{"formula": "Mg2In3", "sg": "R-3m, rhombohedral", "xc": "r2SCAN", "calculated bandgap energy [eV]": 0.00}
{"formula": "Mg2LaNi9", "sg": "R-3m, rhombohedral", "case": "neutral point defect V_Mg, supercell of 36 atoms", "xc": "r2SCAN", "mean radial shift ⟨Δr⟩ of the defect's first neighbours (negative if inward) [Å]": -0.002, "maximum change in position of a host atom [Å]": 0.175}